Simulation summary

tetragonal Mo2NpNaO8 (space group I-4, #82) / r²SCAN+U / oxygen 2p occupation number per atom: 4.8 / O 2p-band center vs. VBM (occupied states): -4.67 eV
Sr2Pt5Ag5 (space group Pmmm) / DFT-r2SCAN / platinum 5d occupation number per atom: 9.2 / normalized first moment of the occupied Pt 5d projected density of states about E_F: -2.66 eV / silver 4d occupation number per atom: 9.8 / normalized first moment of the occupied Ag 4d projected density of states about E_F: -4.85 eV
orthorhombic Sc4PTe3 (space group Cmmm, #65) / DFT-r2SCAN / tellurium 5p occupation number per atom: 4.7 / normalized first moment of the occupied Te 5p projected density of states about E_F: -4.13 eV
tetragonal SnPuOSe2 (space group P4/nmm, #129) / r²SCAN+rVV10 / plutonium 6d occupation number per atom: 1.4 / normalized first moment of the occupied Pu 6d projected density of states about E_F: -4.38 eV / plutonium 5f occupation number per atom: 5.0 / normalized first moment of the occupied Pu 5f projected density of states about E_F: -1.66 eV / tin 5s occupation number per atom: 1.7 / normalized first moment of the occupied Sn 5s projected density of states about E_F: -6.41 eV
monoclinic AuPdSr2 (space group P21/m, #11) / DFT-r2SCAN / palladium 4d occupation number per atom: 9.7 / normalized first moment of the occupied Pd 4d projected density of states about E_F: -2.52 eV / gold 5d occupation number per atom: 9.8 / normalized first moment of the occupied Au 5d projected density of states about E_F: -4.79 eV
monoclinic AlInTl2Se4 (space group C2, #5) / r²SCAN+rVV10 / thallium 6s occupation number per atom: 1.9 / Tl 6s-band center vs. VBM (occupied states): -4.26 eV / thallium 6p occupation number per atom: 0.9 / indium 5s occupation number per atom: 1.0 / In 5s-band center vs. VBM (occupied states): -5.97 eV / indium 5p occupation number per atom: 1.6
monoclinic Mg3Te2O6Cl2 (space group C2/m, #12) / r²SCAN+rVV10 / tellurium 5s occupation number per atom: 1.3 / Te 5s-band center vs. VBM (occupied states): -7.82 eV / tellurium 5p occupation number per atom: 1.9 / Te 5p-band center vs. VBM (occupied states): -3.84 eV / chlorine 3p occupation number per atom: 5.7 / Cl 3p-band center vs. VBM (occupied states): -1.05 eV
tetragonal In3ZnPt4Sr2 (space group P-4m2, #115) / DFT-r2SCAN / platinum 5d occupation number per atom: 9.2 / normalized first moment of the occupied Pt 5d projected density of states about E_F: -3.06 eV / zinc 3d occupation number per atom: 10 / normalized first moment of the occupied Zn 3d projected density of states about E_F: -7.15 eV / indium 5s occupation number per atom: 1.4 / normalized first moment of the occupied In 5s projected density of states about E_F: -5.99 eV